DFT results

- NaSmO2 (R-3m, rhombohedral): r2SCAN E_f -2.92 eV/atom
- CdSb2 (I4122), interstitial Pd: the study of a defect (r2SCAN+rVV10, against HSE06's band edges) ΔEf of the defect at midgap under optimal growth conditions for its formation 0.91 eV, interstitial formation energy at mid-gap (elemental reference) -0.14 eV
- CaBe2N2 (I4/mcm, tetragonal): HSE06 theoretical electronic band gap 3.71 eV
- Ba4Ta2O9 (P-62m, hexagonal): HSE06 theoretical electronic band gap 5.10 eV
- monazite-type holmium orthophosphate(100) slab: r2SCAN surface energy γ 0.77 J/m2
- Sc4ZnGa12 (Im-3m), (111) surface: r2SCAN surface energy γ 0.72 J/m2
- Ba3Y4O9 (R-3): r2SCAN+rVV10 K0 116 GPa
- TaGe (P213), interstitial P: r2SCAN binding energy for single-P insertion -2.45 eV, relaxation volume of one P interstitial 13.8 Å3, change in total magnetization of the cell upon insertion of one P atom 0.00 Bohr magnetons